Calculated properties

Q: What does r²SCAN give for Ag4Sr (100) (I4/mmm) (4.3 Å film) (remark: doubtful)?
A: The electron work function is 3.88 eV.

Q: What does SevenNet-0 (machine-learned potential) give for Te at the Se position (TeSe) in CuSc2Se (P2_1/m) (1 in 8)?
A: The ΔE_sub is 1.01 eV.

Q: What does mTASK give for neutral interstitial As (As_i) in Al3In4AsSb6 (Cm) (42-atom cell) (remark: doubtful: the moment doesn't fit the electron count, so bands are partly filled on this k-mesh)?
A: The net spin magnetic moment per cell is 0.528 Bohr magnetons and the max. atomic spin moment m_s is 0.070 Bohr magnetons.

Task: estimate the r²SCAN result for Fe2LaAsN (Cmcm).
Answer: bulk elastic modulus 160 GPa

Task: estimate the GGA-PBEsol result for L10 NiFe (110) (7.0 Å film).
Answer: mean nearest-neighbor separation 2.432 Å, slab thickness d between the centres of the outermost atoms 5.214 Å and minimum distance between any two atoms 2.424 Å

Q: What does r2SCAN+SOC give for the (010) surface of Nb4W3 (Cm) (8.0 Å film) (remark: doubtful: it includes the strain energy of another functional's geometry)?
A: The surface energy per unit area is 3.23 J/m².

Q: What does r²SCAN give for Ti at the Hf position (TiHf) (12-fold site) in Hf6GeAs2 (P31m) (1 in 18)?
A: The ΔE_sub is -0.27 eV.

Task: estimate the GGA-PBEsol result for As at the Si position (AsSi) in Ni2MoSi2 (P4/mbm) (1 in 12).
Answer: ΔE_sub 1.35 eV

Task: estimate the r²SCAN result for ordered Ga0.25Al0.75As0.25Sb0.75 (P3m1).
Answer: average volume per atom 27.8 Å3/atom

Task: estimate the r2SCAN+SOC result for ordered Ca2AgIn0.5Ga0.5 (11-20) (R-3m) (7.8 Å film).
Answer: density of states within about 0.2 eV of the Fermi energy 0.705 states/eV per atom

Task: estimate the GGA-PBEsol result for Cu16AgLi (C2/m).
Answer: density of states within about 0.4 eV of the Fermi energy 0.299 states/eV per atom, VRH shear modulus G 52.04 GPa, VRH-averaged elastic modulus E 139.8 GPa, frequency of the highest optical mode at Γ in the computed cell 425.0 cm⁻¹, mixing enthalpy with respect to I4/mmm LiCu8 and I4/mmm AgCu8 2.090 meV per atom and Poisson's ratio (Hill) 0.344

Task: estimate the r2SCAN+SOC result for a neutral missing Zr atom (VZr) in ZrScSi (P4/nmm) (24-atom cell, from the pure elements).
Answer: formation energy E_f 1.76 eV